[LAK on r2SCAN geometries] reduced-density amorphous InGaZnO4 (ρ = 5.53 g cm⁻³), O atom (bonded to 1 Ga and 2 Zn; to 1 Ga and 3 Zn without the defect; 2.57 Å from the defect) at an O vacancy (charge +2; the missing O was bonded to 2 In and 1 Ga; nearest metals In at 2.5 Å, Ga at 3.0 Å, In at 3.0 Å, Zn at 3.1 Å and In at 3.3 Å) (remark: such values missed their lab check; a learned potential made the glass): ¹⁷O quadrupole coupling constant (C_Q) = 4.79 MHz